{"compound": "N2NaNb", "space_group": "P2/c, monoclinic", "method": "HSE06", "theoretical band gap Eg [eV]": 2.33}
{"compound": "Ba3Bi4Br6I6Sr9", "space_group": "P4/mmm, tetragonal", "method": "HSE06", "theoretical band gap Eg [eV]": 1.60}
{"compound": "Bi2O13Sb4", "space_group": "C2/c, monoclinic", "method": "r²SCAN", "theoretical band gap Eg [eV]": 0.95}
{"compound": "Li3CuO2", "space_group": "I-42d", "method": "HSE06", "theoretical band gap Eg [eV]": 2.53}
{"compound": "Br4Cd3I4Sn2Te", "space_group": "P3m1, trigonal", "method": "G0W0 with spin-orbit coupling", "theoretical band gap Eg [eV]": 1.00}
{"compound": "CsTlTe2", "space_group": "C2/c", "method": "HSE06", "theoretical band gap Eg [eV]": 1.40}
{"compound": "BiPt2Sn", "space_group": "P-6m2, hexagonal", "method": "r2SCAN+rVV10", "theoretical band gap Eg [eV]": 0.00}
{"compound": "cubic double perovskite AlNbO6Sr2", "method": "an optimally tuned hybrid with spin-orbit coupling", "theoretical band gap Eg [eV]": 5.20}
{"compound": "rock-salt BaO", "space_group": "Fm-3m, cubic", "method": "SCAN", "theoretical band gap Eg [eV]": 2.35, "observed": "band gap = 4.2 eV (single crystal)"}
{"compound": "B8CuF32GdMg2", "space_group": "P-1, triclinic", "method": "HSE06", "theoretical band gap Eg [eV]": 2.77}
{"compound": "I2Zn", "space_group": "Fdd2, orthorhombic", "method": "HSE06", "theoretical band gap Eg [eV]": 4.28, "observed": "I2Zn (I41/acd): band gap = 4.75 eV"}
{"compound": "H4K2Zn", "space_group": "Pnma, orthorhombic", "method": "DD-r2SCANH with spin-orbit coupling", "theoretical band gap Eg [eV]": 6.89}
{"compound": "Ge2SeTe", "space_group": "R3m, rhombohedral", "method": "HSE06", "theoretical band gap Eg [eV]": 0.57}
{"compound": "Cu2O11Te2W4", "space_group": "Immm, orthorhombic", "method": "r²SCAN", "theoretical band gap Eg [eV]": 0.00}
{"compound": "AgCuInO4Sc", "space_group": "P3m1, trigonal", "system": "ISPIN = 1", "method": "HSE06", "theoretical band gap Eg [eV]": 1.71}
{"compound": "N2NbY", "space_group": "P63/mmc, hexagonal", "method": "HSEsol", "theoretical band gap Eg [eV]": 0.15}
{"compound": "CsSbSe2", "space_group": "C2/c, monoclinic", "method": "HSE06", "theoretical band gap Eg [eV]": 2.49}
{"compound": "AlLaO6SrTi", "space_group": "F-43m, cubic", "method": "r²SCAN", "theoretical band gap Eg [eV]": 3.29}
{"compound": "Al10BeGa2O24Zn5", "space_group": "C2, monoclinic", "method": "DD-r2SCANH with spin-orbit coupling", "theoretical band gap Eg [eV]": 7.62}
{"compound": "AlHfRe3Sc", "space_group": "P-3m1, trigonal", "method": "r²SCAN", "theoretical band gap Eg [eV]": 0.00}
{"compound": "La5O6", "space_group": "C2/m, monoclinic", "method": "r²SCAN", "theoretical band gap Eg [eV]": 0.00}
{"compound": "Cd2MgTe4Zn", "space_group": "I-42m, tetragonal", "method": "r2SCAN+rVV10", "theoretical band gap Eg [eV]": 1.76}
{"compound": "In2SnTe", "space_group": "I-42d, tetragonal", "method": "r2SCANh", "theoretical band gap Eg [eV]": 0.45}
{"compound": "CuLiMg2Rb2Te4", "space_group": "C222, orthorhombic", "method": "G0W0 with spin-orbit coupling", "theoretical band gap Eg [eV]": 3.19}
{"compound": "Mg4PoSe3", "space_group": "R3m, rhombohedral", "method": "G0W0 with spin-orbit coupling", "theoretical band gap Eg [eV]": 1.56}
{"compound": "Cs2F5GdHNa", "space_group": "Amm2, orthorhombic", "method": "r²SCAN", "theoretical band gap Eg [eV]": 3.81}
{"compound": "phenacite-type Li2MoO4", "method": "HSE06", "theoretical band gap Eg [eV]": 6.13}
{"compound": "Ag4CuIn4Li5O20Sc6", "space_group": "C2/m, monoclinic", "method": "r²SCAN", "theoretical band gap Eg [eV]": 2.25}
{"compound": "Ba4O16TeW3", "space_group": "P-4, tetragonal", "method": "DD-r2SCANH with spin-orbit coupling", "theoretical band gap Eg [eV]": 6.85}
{"compound": "Se9Ta7Te4", "space_group": "R3, rhombohedral", "method": "r²SCAN", "theoretical band gap Eg [eV]": 0.08}
{"compound": "KTa12N16", "space_group": "P-3m1", "method": "r²SCAN", "theoretical band gap Eg [eV]": 0.00}
{"compound": "SrCeGd11Cu3O24", "space_group": "P1", "method": "HSE06", "theoretical band gap Eg [eV]": 2.40}